First-principles data

Zn substituting for Cd in MgCdGe2P4 (I-4) (1 in 5) was studied in r2SCAN, where its substitutional energy equals -0.29 eV. Al substituting for Cd (Al(Cd)) (site 1 of 3) in Hg3Cd3MgS7 (P1, no. 1) (1/6 substitution) was studied in r2SCAN, where its substitutional energy equals -0.46 eV. Within r2SCAN+SOC, Sb substituting for Ta in Ba3Ta4O12 (Im-3m) (1 in 8) (remark: doubtful: it includes the strain energy of another functional's geometry) is found to have a substitutional energy of 5.36 eV. Within LDA, Pt substituting for Co (Pt(Co)) in Al3CoTi4 (Cm, no. 8) (1/5 substitution) (remark: doubtful: it includes the strain energy of another functional's geometry) is found to have a substitutional energy of -1.28 eV. C substituting for N (C(N)) in CrBa3N3 (P6_3/m, no. 176) (1/12 substitution) was studied in PBEsol, where its substitutional energy equals 2.64 eV. Ga substituting for Au (Ga(Au)) in AuPt3Sr2Si4 (P-4m2, no. 115) (1/4 substitution) was studied in HSE06, where its substitutional energy equals -0.11 eV. Ni substituting for Al (Ni(Al)) (next to 9 Al and 3 Mo) in Al5Mo (R-3c, no. 167) (1/40 substitution) was studied in r2SCAN (remark: doubtful), where its substitutional energy equals -0.23 eV. P substituting for S (P(S)) (site 2 of 2) in Ge3S2Se (P2_1/m, no. 11) (1/8 substitution) was studied in LDA (remark: doubtful: it includes the strain energy of another functional's geometry), where its substitutional energy equals 1.07 eV.